{"compound": "Si", "space_group": "Fd-3m", "system": "N substituting for Si at the interstitial-type Frank partial, Burgers vector 1/3⟨111⟩, line along ⟨110⟩, fault plane (111), core structure: 5/7 ring, with every atom fourfold, one defect per 15.4 Å of line", "method": "r2SCAN", "remark": "this method missed its lab check", "E_b to the dislocation (q = 0, E_b > 0 attractive) [eV]": 2.43, "E_b to the dislocation (q = +1, E_b > 0 attractive) [eV]": 2.35}